## lanthanum aluminum telluride La₃AlTe₆ (Cmc2₁)
HSE06 results
computed band gap: 1.83 eV

## lanthanum cobalt boride LaCo₁₂B₆ (R3̄m)
r2SCAN results
density: 7.97 g/cm³
ΔE vs. competing phases: -2 meV/atom
cohesive energy of the solid: 5.39 eV/atom
DOS at the Fermi level: 0.53 per eV per atom

## K2Ba3Sb3 (P63/mcm)
r2SCAN+rVV10 results
B_0: 24 GPa

## Pd₅Pb₃ intermetallic (Pmma)
r2SCAN results
magnetic moment: 0.00 μ_B/atom

## hafnium aluminum carbide HfAl₄C₄ (R3̄m)
HSE06 results
computed band gap: 0.72 eV

## TcTe₇S₄O₂₇Cl (P1)
r2SCAN+rVV10 results
density: 4.38 g/cm³
ΔE vs. competing phases: 53 meV/atom
cohesive energy of the solid: 4.10 eV/atom

## Cu₂Ni₂TeO₆ (C2/m)
r2SCAN+U results
ΔE_f: -1.04 eV/atom

## hafnium niobium nitride Hf₇Nb₂N₉ (I4mm)
r2SCAN results
ΔE_f: -1.76 eV/atom